compound & case & method & remark & result \\
\hline
wurtzite AlN co-doped with Ca (8.33% of cation sites) and Si (8.33% of cation sites) & (0001) film, 0% biaxial strain, Al$_{40}$Ca$_4$Si$_4$N$_{48}$ SQS cell, homogeneous polarization switching via the h-BN-like structure & r²SCAN & not checked against measurements & energy barrier to polarisation reversal, ΔE$_b$ 472.0 meV per formula unit; energy of the switched state relative to the initial state, with the dopant sites unchanged 1.9 meV per formula unit; P$_s$ = ΔP/2 along the c axis 132.5 μC cm⁻² \\
Lu-doped wurtzite GaN with Lu on 16.7% of cation sites & (0001) film, +2% biaxial strain, Ga$_{40}$Lu$_8$N$_{48}$ SQS cell, homogeneous polarization switching via the h-BN-like structure & r²SCAN & not checked against measurements & energy barrier to polarisation reversal, ΔE$_b$ 362.1 meV per formula unit; energy of the switched state relative to the initial state, with the dopant sites unchanged 0.6 meV per formula unit; P$_s$ = ΔP/2 along the c axis 114.2 μC cm⁻² \\
polar orthorhombic (Pca21) HfO2 with Ca on 3.12% of the cation sites and compensating vacancies on 1.56% of the O sites & (111) film at +3% biaxial strain, one quasi-random Hf31CaO63 cell, lowest unconstrained path found for polarization reversal in 32 formula units & r²SCAN & not checked against measurements & energy barrier to polarisation reversal, ΔE$_b$ 16.6 meV per formula unit \\
HfO$_2$:Ce (Pca2₁, Ce on 6.25% of cation sites) & (001) film, 0% biaxial strain, one Hf$_{30}$Ce$_2$O$_{64}$ SQS, lowest-barrier unconstrained switching path found, 32 f.u. & r²SCAN & not checked against measurements & energy barrier to polarisation reversal, ΔE$_b$ 39.2 meV per formula unit \\
wurtzite AlN with B on 16.7% of the cation sites & (0001) film at 0% biaxial strain, one quasi-random Al40B8N48 cell, lowest unconstrained path found for polarization reversal in 48 formula units & r²SCAN & not checked against measurements & energy barrier to polarisation reversal, ΔE$_b$ 77.9 meV per formula unit \\
polar orthorhombic (Pca21) Hf0.5Zr0.5O2 with La on 6.25% of the cation sites and compensating vacancies on 1.56% of the O sites & stress-free, one quasi-random Hf15Zr15La2O63 cell, uniform polarization reversal with the polar and spacer layers swapping roles & PBEsol & not checked against measurements & energy barrier to polarisation reversal, ΔE$_b$ 48.5 meV per formula unit; energy of the switched state relative to the initial state, with the dopant sites unchanged 26.8 meV per formula unit; P$_s$ = ΔP/2 along the c axis 46.5 μC cm⁻² \\
Y-doped wurtzite Ga$_{0.75}$Sc$_{0.25}$N with Y on 12.5% of cation sites & zero stress, single Ga$_{30}$Sc$_{12}$Y$_6$N$_{48}$ SQS, lowest-energy unconstrained switching path found, 48 f.u. reversed & r2SCAN+rVV10 & not checked against measurements & energy barrier to polarisation reversal, ΔE$_b$ 69.7 meV per formula unit \\
In-doped wurtzite AlN with In on 33.3% of cation sites & (0001) film, +1% biaxial strain, one Al$_{32}$In$_{16}$N$_{48}$ SQS, lowest-barrier unconstrained switching path found, 48 f.u. & PBEsol & not checked against measurements & energy barrier to polarisation reversal, ΔE$_b$ 85.3 meV per formula unit \\
polar orthorhombic (Pca21) ZrO2 with Ti on 6.25% of the cation sites & (111) film at +2% biaxial strain, one quasi-random Zr30Ti2O64 cell, uniform polarization reversal through the tetragonal structure & LDA & not checked against measurements & energy barrier to polarisation reversal, ΔE$_b$ 32.8 meV per formula unit; energy of the switched state relative to the initial state, with the dopant sites unchanged 6.7 meV per formula unit; P$_s$ = ΔP/2 along the c axis 49.8 μC cm⁻² \\
HfO$_2$:Sn (Pca2₁, Sn on 3.12% of cation sites) & cell relaxed to zero stress, single Hf$_{31}$SnO$_{64}$ SQS, all units switched together through Pbcm, oxygen penetrating the cation planes & LDA & not checked against measurements & energy barrier to polarisation reversal, ΔE$_b$ 165.4 meV per formula unit; energy of the switched state relative to the initial state, with the dopant sites unchanged 0.1 meV per formula unit; P$_s$ = ΔP/2 along the c axis 68.0 μC cm⁻² \\
wurtzite GaN with Sc on 29.2% of the cation sites & stress-free, one quasi-random Ga34Sc14N48 cell, lowest unconstrained path found for polarization reversal in 48 formula units & r2SCAN+rVV10 & not checked against measurements & energy barrier to polarisation reversal, ΔE$_b$ 88.3 meV per formula unit \\
Pca2₁ Hf$_{0.5}$Zr$_{0.5}$O$_2$ with Ca on 6.25% and Nb on 12.5% of the cation sites & zero stress, single Hf$_{13}$Zr$_{13}$Nb$_4$Ca$_2$O$_{64}$ SQS, lowest-energy unconstrained switching path found, 32 f.u. reversed & PBEsol & not checked against measurements & energy barrier to polarisation reversal, ΔE$_b$ 34.2 meV per formula unit \\
wurtzite AlN co-doped with Mg (16.7% of cation sites) and Zr (16.7% of cation sites) & 0 GPa, one Al$_{32}$Mg$_8$Zr$_8$N$_{48}$ quasirandom supercell, spatially uniform +P to −P switching through P6_3/mmc & PBEsol & not checked against measurements & energy barrier to polarisation reversal, ΔE$_b$ 78.2 meV per formula unit; energy of the switched state relative to the initial state, with the dopant sites unchanged -6.1 meV per formula unit; P$_s$ = ΔP/2 along the c axis 113.3 μC cm⁻² \\
polar orthorhombic (Pca21) Hf0.5Zr0.5O2 with Ce on 6.25% of the cation sites & (111) film at 0% biaxial strain, one quasi-random Hf15Zr15Ce2O64 cell, uniform polarization reversal through the tetragonal structure & PBEsol & not checked against measurements & energy barrier to polarisation reversal, ΔE$_b$ 48.1 meV per formula unit; energy of the switched state relative to the initial state, with the dopant sites unchanged 2.8 meV per formula unit; P$_s$ = ΔP/2 along the c axis 51.8 μC cm⁻² \\
wurtzite GaN with Zn on 16.7% of the cation sites and Ti on 16.7% of the cation sites & stress-free, one quasi-random Ga32Zn8Ti8N48 cell, lowest unconstrained path found for polarization reversal in 48 formula units & LDA & not checked against measurements & energy barrier to polarisation reversal, ΔE$_b$ 104.4 meV per formula unit \\
wurtzite GaN with Y on 33.3% of the cation sites & (0001) film at 0% biaxial strain, one quasi-random Ga32Y16N48 cell, lowest unconstrained path found for polarization reversal in 48 formula units & r2SCAN+rVV10 & not checked against measurements & energy barrier to polarisation reversal, ΔE$_b$ 50.5 meV per formula unit \\
Hf$_{0.5}$Zr$_{0.5}$O$_2$ (polar orthorhombic Pca2₁) doped with Sc on 6.25% of the cation sublattice and charge-balanced by vacancies on 1.56% of O sites & ε = -1% (biaxial), (001) film, Hf$_{15}$Zr$_{15}$Sc$_2$O$_{63}$ SQS supercell, uniform P reversal, spacer and polar layers trading places & LDA & not checked against measurements & energy barrier to polarisation reversal, ΔE$_b$ 49.4 meV per formula unit; energy of the switched state relative to the initial state, with the dopant sites unchanged 17.1 meV per formula unit; P$_s$ = ΔP/2 along the c axis 54.8 μC cm⁻² \\
polar orthorhombic (Pca21) ZrO2 with Ge on 6.25% of the cation sites & (001) film at -1% biaxial strain, one quasi-random Zr30Ge2O64 cell, uniform polarization reversal with the polar and spacer layers swapping roles & PBEsol & not checked against measurements & energy barrier to polarisation reversal, ΔE$_b$ 19.7 meV per formula unit; energy of the switched state relative to the initial state, with the dopant sites unchanged 0.0 meV per formula unit; P$_s$ = ΔP/2 along the c axis 48.4 μC cm⁻² \\
ZrO$_2$ (polar orthorhombic Pca2₁) doped with Zn on 3.12% of the cation sublattice and charge-balanced by vacancies on 1.56% of O sites & cell relaxed to zero stress, single Zr$_{31}$ZnO$_{63}$ SQS, all units switched together through Pbcm, oxygen penetrating the cation planes & HSE06 on r2SCAN+rVV10 geometries & not checked against measurements & energy barrier to polarisation reversal, ΔE$_b$ 153.9 meV per formula unit \\
wurtzite AlN:Y with 8.33% cation substitution and Y columns running along the c axis & unstressed, Al$_{44}$Y$_4$N$_{48}$ simulation cell, collective (uniform) polarization switching through a layered hexagonal intermediate structure & HSE06 on r2SCAN+rVV10 geometries & not checked against measurements & energy barrier to polarisation reversal, ΔE$_b$ 279.1 meV per formula unit \\
Y-doped wurtzite AlN with Y on 16.7% of cation sites & (0001) film, -3% biaxial strain, Al$_{40}$Y$_8$N$_{48}$ SQS cell, homogeneous polarization switching via the h-BN-like structure & r2SCAN+rVV10 & not checked against measurements & energy barrier to polarisation reversal, ΔE$_b$ 574.8 meV per formula unit; energy of the switched state relative to the initial state, with the dopant sites unchanged 8.1 meV per formula unit \\
Pca2₁ HfO$_2$ with Lu on 6.25% and Ta on 6.25% of the cation sites & no applied stress, Hf$_{28}$Lu$_2$Ta$_2$O$_{64}$ quasirandom supercell (one configuration), homogeneous reversal via polar-spacer layer interchange & LDA & not checked against measurements; another path to the same state is lower & energy barrier to polarisation reversal, ΔE$_b$ 127.1 meV per formula unit \\
polar orthorhombic (Pca21) Hf$_{0.75}$Zr$_{0.25}$O$_2$ & zero stress, one Hf$_{24}$Zr$_8$O$_{64}$ SQS supercell, coherent switching path through the t-phase & HSE06 on r2SCAN+rVV10 geometries & not checked against measurements & energy barrier to polarisation reversal, ΔE$_b$ 69.7 meV per formula unit \\
polar orthorhombic (Pca21) Hf0.5Zr0.5O2 with Pb on 3.12% of the cation sites and compensating vacancies on 1.56% of the O sites & stress-free, one quasi-random Zr16Hf15PbO63 cell, uniform polarization reversal through the tetragonal structure & PBEsol & not checked against measurements & energy barrier to polarisation reversal, ΔE$_b$ 62.2 meV per formula unit; energy of the switched state relative to the initial state, with the dopant sites unchanged 38.3 meV per formula unit; P$_s$ = ΔP/2 along the c axis 49.1 μC cm⁻² \\
B-doped wurtzite Al$_{0.75}$Sc$_{0.25}$N with B on 8.33% of cation sites & (0001) film, -2% biaxial strain, one Al$_{32}$Sc$_{12}$B$_4$N$_{48}$ SQS, lowest-barrier unconstrained switching path found, 48 f.u. & r²SCAN & not checked against measurements & energy barrier to polarisation reversal, ΔE$_b$ 56.3 meV per formula unit \\
HfO$_2$ (polar orthorhombic Pca2₁) doped with Dy on 6.25% of the cation sublattice and charge-balanced by vacancies on 1.56% of O sites & zero stress, one Hf$_{30}$Dy$_2$O$_{63}$ SQS supercell, coherent switching path through the t-phase & LDA & not checked against measurements; the tetragonal structure is distorted & energy barrier to polarisation reversal, ΔE$_b$ 60.8 meV per formula unit; energy of the switched state relative to the initial state, with the dopant sites unchanged 17.3 meV per formula unit; P$_s$ = ΔP/2 along the c axis 51.8 μC cm⁻² \\
wurtzite GaN with Zn on 18.8% of the cation sites and compensating vacancies on 6.25% of the N sites & 0 GPa, one Ga$_{39}$Zn$_9$N$_{45}$ quasirandom supercell, spatially uniform +P to −P switching through P6_3/mmc & LDA & not checked against measurements & energy barrier to polarisation reversal, ΔE$_b$ 350.6 meV per formula unit; energy of the switched state relative to the initial state, with the dopant sites unchanged 14.7 meV per formula unit \\
ZrO$_2$ (polar orthorhombic Pca2₁) doped with Y on 6.25% of the cation sublattice and charge-balanced by vacancies on 1.56% of O sites & (111) film with ε$_{xx}$ = ε$_{yy}$ = -2% in the film plane, one Zr$_{30}$Y$_2$O$_{63}$ SQS supercell, all polar units switched together via the tetragonal phase & r2SCAN+rVV10 & not checked against measurements & energy barrier to polarisation reversal, ΔE$_b$ 27.9 meV per formula unit; energy of the switched state relative to the initial state, with the dopant sites unchanged 15.8 meV per formula unit; P$_s$ = ΔP/2 along the c axis 50.4 μC cm⁻²; spontaneous polarisation normal to the film surface, P$_s$,⊥ 30.0 μC cm⁻² \\
Hf$_{0.5}$Zr$_{0.5}$O$_2$ (polar orthorhombic Pca2₁) doped with La on 6.25% of the cation sublattice and charge-balanced by vacancies on 1.56% of O sites & (111) film with ε$_{xx}$ = ε$_{yy}$ = +1% in the film plane, one Hf$_{15}$Zr$_{15}$La$_2$O$_{63}$ SQS supercell, all polar units switched together via the tetragonal phase & HSE06 on r2SCAN+rVV10 geometries & not checked against measurements; the tetragonal structure is no minimum here, so the path may pass by others & energy barrier to polarisation reversal, ΔE$_b$ 56.5 meV per formula unit \\
Hf$_{0.75}$Zr$_{0.25}$O$_2$, polar orthorhombic Pca21 structure, O sublattice 3.12% vacant with no charge compensation & zero stress, single Hf$_{24}$Zr$_8$O$_{62}$ SQS, lowest-energy unconstrained switching path found, 32 f.u. reversed & r²SCAN & not checked against measurements; a path that begins at a vacancy wasn't tried & energy barrier to polarisation reversal, ΔE$_b$ 59.6 meV per formula unit \\
polar orthorhombic (Pca21) Hf0.5Zr0.5O2 with Ge on 6.25% of the cation sites & (001) film at 0% biaxial strain, one quasi-random Hf15Zr15Ge2O64 cell, uniform polarization reversal through the tetragonal structure & r²SCAN & not checked against measurements; the tetragonal structure is distorted & energy barrier to polarisation reversal, ΔE$_b$ 32.1 meV per formula unit; energy of the switched state relative to the initial state, with the dopant sites unchanged 9.8 meV per formula unit; P$_s$ = ΔP/2 along the c axis 42.0 μC cm⁻² \\
ZrO$_2$ (polar orthorhombic Pca2₁) doped with Ca on 3.12% of the cation sublattice and charge-balanced by vacancies on 1.56% of O sites & ε = 0% (biaxial), (001) film, Zr$_{31}$CaO$_{63}$ SQS supercell, uniform P reversal, oxygen moving across the cation planes via a Pbcm structure & r2SCAN+rVV10 & not checked against measurements & energy barrier to polarisation reversal, ΔE$_b$ 134.0 meV per formula unit; energy of the switched state relative to the initial state, with the dopant sites unchanged -0.1 meV per formula unit; P$_s$ = ΔP/2 along the c axis 65.3 μC cm⁻² \\